{"compound": "amorphous SiO2 with 4.1 OH/nm²", "system": "band of the O-H stretch of weakly hydrogen-bonded OH bonded to Si (one mode per cell) at the reacting site after the step O-H* + SiH3(NiPr2) → O-SiH3* + HNiPr2, in-plane cell area of 1.5 nm²", "method": "DFT-PBEsol", "remark": "such values missed their lab check in r2SCAN+rVV10; one small patch, and a learned potential made the glass; the product may have lower forms", "harmonic frequency ω [cm-1]": 3543}